DFT-PBEsol gives Co16Ni2P9 (cobalt nickel phosphide) (Cm, monoclinic) (two solute atoms near each other) a density of states N(E) averaged over approximately EF ± 0.4 eV of 0.921 states/eV per atom, an electron spin polarization in an energy window around EF of -43.86 %, a cell spin magnetic moment of 7.231 μB, a largest local magnetic moment (spin contribution) of 1.006 μB and an E_int of the pair (< 0 for attraction) of -0.176 eV.
hybrid DFT (HSE06) gives substitutional lead on the indium site (12-fold site) in Rh5In6 intermetallic (Immm, orthorhombic) (dopant: Pb, 16.7%) a density of states N(E) averaged over approximately EF ± 0.4 eV of 0.330 states/eV per atom.
r²SCAN+SOC predicts that a neutral palladium vacancy defect (site 1 of 5) in Sc3Pd12Sb (scandium palladium antimonide) (P4/mmm, tetragonal) (cell size N_atoms = 32) has a density of states N(E) averaged over approximately EF ± 0.4 eV of 0.435 states/eV per atom.
hybrid DFT (HSE06) gives HfAl3 (Fmmm) a density of states N(E) averaged over approximately EF ± 0.4 eV of 0.259 states/eV per atom.
MS1 gives Si substituting for Ge in LaCu3Ge2 (P63/mmc) (1 in 12) a density of states N(E) averaged over approximately EF ± 0.4 eV of 0.379 states/eV per atom.
EV93 predicts that Ag substituting for Mg (site 1 of 2) in CaMg6La (P-6m2) (1 in 36) (remark: doubtful: the cells may differ in a second way, such as a distortion that only some of them made, so their differences needn't come from the stated change) has a density of states N(E) averaged over approximately EF ± 0.4 eV of 0.677 states/eV per atom.
MS2 gives a neutral zinc vacancy defect in Ca2RhZn3 intermetallic (R-3m, rhombohedral) (cell size N_atoms = 24) a density of states N(E) averaged over approximately EF ± 0.4 eV of 0.552 states/eV per atom.
DFT (r2SCAN) predicts that the neutral germanium self-interstitial in La2Ni3GaGe4 (lanthanum nickel gallium germanide) (P-4m2, tetragonal) (cell size N_atoms = 30) has a density of states N(E) averaged over approximately EF ± 0.4 eV of 0.370 states/eV per atom.